DFT results

Cu2S (P43212), Li on Cu's site, in the growth that favours it most | r2SCAN with HSE06 band edges | formation energy with Fermi level at valence band top (charge 0) 0.33 eV
Mg2TeS (P3m1), Te on S's site, in the growth that favours it most | r2SCAN+rVV10 with HSE06 band edges (remark: Its formation energy is below zero at every Fermi level, so either the crystal takes up this defect in bulk, or a competing phase that would limit it isn't listed) | formation energy with Fermi level at valence band top (charge 0) -0.35 eV
Cs2CoF6 (Fm-3m), (110) surface, ending in 2 F over Cs2CoF2 | r2SCAN+U | outer atoms move out from slab middle (F) -0.13 Å
Cd3 O4 Zn1 (Pmn21, #31), point defect V_Zn | HSE06 (remark: further charges may be stable) | transition level above valence band (+2/0) 0.79 eV | transition level below conduction band (+2/0) 0.52 eV | transition level above valence band (0/-1) 0.98 eV | transition level below conduction band (0/-1) 0.33 eV | transition level above valence band (-1/-2) 1.19 eV | transition level below conduction band (-1/-2) 0.12 eV